hybrid DFT (HSE06) run on Al2O3 on InGaZnO4 (both amorphous), added Cl atom (bonded to 2 Ga at 2.55 to 2.62 Å and 1 In at 2.58 Å; 2.0 Å into the amorphous InGaZnO4 from the interface) at an O vacancy with added 2 Cl (charge 0; 0.4 Å into the amorphous InGaZnO4 from the interface) in a stack (remark: one small model of the interface; includes a wider rearrangement of the stack) finished: ground-state IAO charge of Cl = -0.22 e